- brandtite Ca2Mn(AsO4)2·2H2O: r2SCAN+U electron mass (at 11° from [101]) 0.46 m_e, electron mass (at 9° from [10−1]) 0.48 m_e, electron mass (along b) 0.49 m_e
- C24H20BCs (cesium tetraphenylborate) (space group I-42m): r2SCAN+rVV10 bulk modulus 9 GPa
- Li5Hg3 (space group Cmmm): r2SCAN width of hyperbolic range 0.00 eV, mean interband ε2 from 800 to 2500 nm 41
- GaAlTeS (space group P3m1): r2SCAN+rVV10 distance to the next valence band 0.00 eV
- Sc5Ga2Si (space group I4/mcm): r2SCAN nearest neighbours (Ga–Ga) 2.62 Å, nearest neighbours (Sc–Ga) 2.82 Å, nearest neighbours (Sc–Si) 2.97 Å
- Y3Bi2S (space group P-3m1): r2SCAN+rVV10 (remark: metallic, and in good metals electrons carry most of the heat) bulk over shear modulus 1.63, longitudinal sound speed 4.20 km/s, transverse sound speed 2.44 km/s, mean sound speed 2.70 km/s, Debye temperature 267 K, minimum lattice thermal conductivity 0.55 W/(m K)
- Li4RhSnO6 (space group C2): r2SCAN electrons per atom (filled shells, Rh 4d) 7.0, band centre from the valence band top (filled shells, Rh 4d) -3.23 eV, electrons per atom (filled shells, Sn 5s) 0.7, band centre from the valence band top (filled shells, Sn 5s) -6.89 eV, electrons per atom (filled shells, Sn 5p) 0.9, band centre from the valence band top (filled shells, Sn 5p) -4.87 eV
- Ba4Pd3ThO12 (space group R-3m): r2SCAN hole mass (in the ab plane) 5.5 m_e, hole mass (along c) 3.3 m_e